Simulation summary

4H-SiC, fluorine-chlorine pair (F_{i}–Cl_{C}), C(h) site, total magnetization 0 μ_B (q = 0) and 1 μ_B (q = -1), metastable structure at q = 0; r2SCAN + one-dimensional multiphonon theory with HSE06 coupling (remark: a lower electronic state was found; the carrier changes its orbital on the way; such values missed their lab check badly, and real capture can be far faster); direct multiphonon capture cross-section at 300 K (electron capture at charge 0) 1.6e-16 cm²
monoclinic HfO2 (P21/c), vacancy-sulfur pair (v_{O}–S_{O}), O sites with 3 Hf ligands, mean bond length 2.08 Å, and 3 Hf ligands, mean bond length 2.08 Å, net spin moment 1 μB when the charge is +3 and 0 μB when it is +2, metastable geometry at charge +2; HSE06 + one-dimensional multiphonon theory (remark: it has rearranged away from the named sites; one charge is never the lowest (negative U); the host also self-traps holes; the repulsion is overstated; such values missed their lab check badly, and real capture can be far faster); direct multiphonon capture cross-section at 300 K (hole capture at charge +2) 8.4e-19 cm²; direct multiphonon capture cross-section at 150 K (hole capture at charge +2) 2.4e-20 cm²; direct multiphonon capture cross-section at 450 K (hole capture at charge +2) 4.1e-18 cm²; direct multiphonon capture coefficient at 300 K (hole capture at charge +2) 5.5e-12 cm³/s; activation energy of the capture cross-section near 300 K (hole capture at charge +2) 0.11 eV
diamond cubic Si (Fd-3m), C on Si's site next to interstitial N, net spin 0 μB at charge +1 and 1 μB at charge 0; HSE06 + one-dimensional multiphonon theory (remark: the carrier changes its orbital on the way; such values missed their lab check badly, and real capture can be far faster); direct multiphonon capture cross-section at 300 K (hole capture at charge 0) 2.3e-15 cm²; direct multiphonon capture cross-section at 150 K (hole capture at charge 0) 1.7e-15 cm²; direct multiphonon capture cross-section at 450 K (hole capture at charge 0) 2.7e-15 cm²; direct multiphonon capture coefficient at 300 K (hole capture at charge 0) 3.5e-08 cm³/s; activation energy of the capture cross-section near 300 K (hole capture at charge 0) 0.01 eV